DFT results

The (100) face of GeScSe in P4/nmm (11.0 Å thick) was studied in N12, where its work function equals 4.07 eV.
Within HSE06 hybrid DFT, the (11-20) surface of SrCu3 in R-3m (6.2 Å film) is found to have a work function of 3.39 eV.
Within DFT (PBEsol), the (11-20) face of As2C2HfTi3 in P3m1 (8.0 Å thick) is found to have a work function of 4.04 eV.
Within DFT (PBEsol), a (110) surface slab of InLaMgSr (thickness ~14 Å, Hg replacing the outermost In atoms) is found to have a work function of 2.98 eV.
Within r2SCAN meta-GGA, a (100) film of SrPtAuSn2 (about 9 Å thick (on the ordered crystal's own axes), with Ge for the outermost Sn) is found to have a work function of 4.01 eV.
Within DFT (PBEsol), the (100) face of Sb2SrZn in I4/mmm (8.7 Å thick) (remark: doubtful) is found to have a work function of 3.81 eV.
Within mBEEF, the (001) face of Cu5Rh2 in C2/c (10.0 Å thick) is found to have a work function of 4.39 eV.
The (10-10) face of Al3RhSc3Sn2 in P-62m (12.0 Å thick) was studied in DFT (PBEsol), where its work function equals 3.72 eV.
The (100) face of HfNTa2 in P4/nmm (6.5 Å thick) was studied in DFT (PBEsol), where its work function equals 3.84 eV.
The (11-20) face of KS2Ti in R3m (3.5 Å thick) was studied in DFT (PBEsol), where its work function equals 3.05 eV.
The (100) face of Nb2Ta2Ti in C2/m (6.7 Å thick) was studied in r²SCAN+SOC, where its work function equals 3.91 eV.
Within HISS, the (110) face of rutile molybdenum(IV) oxide in P42/mnm (6.9 Å thick) is found to have a work function of 6.24 eV. Experiment gives MoO2 (P21/c) a work function of 5.9 eV (photoemission spectroscopy).